First-principles data

1. AuCs3Te2 (space group R-3c, rhombohedral): r²SCAN+rVV10 per-axis rms displacement of Cs atoms from equilibrium at 0 K 0.059 Å, per-axis rms displacement of Au atoms from equilibrium at 0 K 0.048 Å, per-axis rms displacement of Te atoms from equilibrium at 0 K 0.053 Å
2. O11Sn4Sr4 (space group P1, triclinic), valence-band holes: r²SCAN with spin–orbit coupling highest power factor normalised by the relaxation time at room temperature 6.8 ×10¹⁰ W/(m K² s), highest power factor normalised by the relaxation time at 600 K 13 ×10¹⁰ W/(m K² s), highest power factor normalised by the relaxation time at 900 K 19 ×10¹⁰ W/(m K² s)
3. ordered Mg0.5Cd0.5S (space group P3m1, trigonal), valence-band holes: r²SCAN with spin–orbit coupling Seebeck coefficient α for a doping density of 1e+18/cm³ at 600 K 697 μV K⁻¹, Seebeck coefficient α for a doping density of 1e+19/cm³ at 600 K 499 μV K⁻¹, Seebeck coefficient α for a doping density of 1e+20/cm³ at 600 K 303 μV K⁻¹, Seebeck coefficient α for a doping density of 1e+21/cm³ at 600 K 124 μV K⁻¹
4. PrS3Yb (space group Cmcm, orthorhombic), calculated at 600 K: r²SCAN (remark: metallic, and in good metals electrons carry most of the heat; the lattice part leaves out scattering by electrons, so may be too high) lattice thermal conductivity κL of an individual 100 nm crystallite along the a axis 1.7 W m⁻¹ K⁻¹, lattice thermal conductivity along the b axis within a single 100 nm grain 0.80 W m⁻¹ K⁻¹, phonon thermal conductivity in the c direction inside one 100 nm grain 0.88 W m⁻¹ K⁻¹